rev-vdW-DF2 predicts that the reaction OH* → H* + O* on Al-terminated RuAl(100) precovered with 20.5 O per nm² (1.07 nm² cell) (remark: the layer has a lower arrangement that the search missed; the barrier may be too high, as the path starts above the reactants' lowest state; the saddle has no imaginary mode on a rigid slab; the surface itself rearranges; may include a further rebuilding of the surface) has an O-H separation at the saddle point for the dissociating bond of 1.12 Å, a total net Bader charge of the adsorbed species in the TS geometry of -0.97 e and a zero-point vibrational energy correction to the forward reaction barrier of -0.12 eV.

rev-vdW-DF2 gives CCOH(ads) → CCO(ads) + H(ads) on the Ru(0001) surface an O-H separation at the saddle point for the dissociating bond of 1.36 Å, a rigid-slab imaginary frequency at the first-order saddle point, given as a positive number of 1517 1/cm, a total net Bader charge of the adsorbed species in the TS geometry of -0.68 e and a zero-point vibrational energy correction to the forward reaction barrier of -0.21 eV.

rev-vdW-DF2 predicts that H2O(a) + Cl(a) → HCl(a) + OH(a) on NiSi2(111) (Si-terminated) has an O-H separation at the saddle point for the dissociating bond of 1.36 Å, a H–Cl distance in the transition state, forming bond of 1.46 Å, a rigid-slab imaginary frequency at the first-order saddle point, given as a positive number of 242 1/cm, a total net Bader charge of the adsorbed species in the TS geometry of -0.77 e and a zero-point vibrational energy correction to the forward reaction barrier of -0.12 eV.

rev-vdW-DF2 predicts that H2O* + F* → HF* + OH* on W(110) has an O-H separation at the saddle point for the dissociating bond of 2.06 Å, a H–F distance in the transition state, forming bond of 0.96 Å, a rigid-slab imaginary frequency at the first-order saddle point, given as a positive number of 363 1/cm, a total net Bader charge of the adsorbed species in the TS geometry of -0.72 e and a zero-point vibrational energy correction to the forward reaction barrier of -0.06 eV.